First-principles data

compound; symmetry; system; theory; remark; E_surf [J/m2]
(10-10)-oriented CaPt2In surface; P6_3/mmc; thickness t = 7.9 Å; r2SCAN+SOC; -; 1.31
Zr2In; P63/mmc; (11-20) surface, 10.0 Å film; LDA (VWN); doubtful: it includes the strain energy of another functional's geometry; 1.69
(100)-oriented Ta5Ga3 surface; I4/mcm; thickness t = 10.2 Å; DFT (PBEsol); -; 2.83
(101)-oriented Y3ScAg2 surface; P4/mmm; thickness t = 6.8 Å; mBEEF; doubtful: it includes the strain energy of another functional's geometry; 1.03